When a freestanding sheet of HfS2Se2Ti [P2/m, no. 10] (1-layer-thick film) is calculated with DFT (LDA), the DOS near EF (about ±0.2 eV) is 0.130 states/eV per atom.
We ran DFT (PBE) on a CGeSi2(11-20) slab [P3m1, no. 156] (8.5 Å slab) and found that its workfunction is 4.32 eV.
We ran DFT (r2SCAN) on CaLi [P4/mmm, no. 123] and found that its ρ0 × λ (∥ c) is 10.95 10⁻¹⁶ Ω m².
We ran PBE+D3(BJ) on a freestanding sheet of BiSbSeTe2 [R3m, no. 160] (1-layer-thick film) and found that its directionally averaged hole effective mass (harmonic mean) is 0.285 m0.
When the (101) surface of In [I4/mmm] (10.8 Å film) is calculated with DFT (PBEsol) (remark: doubtful), the DOS near EF (about ±0.2 eV) is 0.374 states/eV per atom.
When a neutral Mo self-interstitial in MoP (molybdenum phosphide) [P3m1, no. 156] (supercell size: 36 atoms) is calculated with DFT (PBEsol), the DOS near EF (about ±0.4 eV) is 0.424 states/eV per atom.
When AlGa3N6Y2 [P1, no. 1] is calculated with DFT (PBEsol), the volume is 12.9 Å³/atom.
We ran rev-vdW-DF2 on Te-site As in MoSeTe [P-6m2, no. 187] (1 in every 8 substituted) and found that its unit-cell parameter a is 3.387 Å, its lattice parameter c is 13.48 Å, its ⟨d⟩ from the doped site to its 3 NNs is 2.570 Å and its lattice volume change on a per-atom basis is -2.008 %.